First-principles data

Compound & Symmetry & Case & Method & Result \\
\hline
GaAl4Sb5 & I-4m2 & - & MACE-MPA-0 (machine-learned potential) & atomic volume 29.9 Å³ per atom \\
Fe5Ni6Sn & C2/m & - & PBEsol & net magnetic moment μ 1.29 μ_B/atom \\
Ni$_{3}$CoBaO$_{8}$ & #166 & - & r²SCAN & calculated band gap 0.00 eV \\
MnPdSeS3 & Cm & -0.8% uniaxial strain along [010] & HSE06 & net magnetic moment μ 0.50 μ_B/atom \\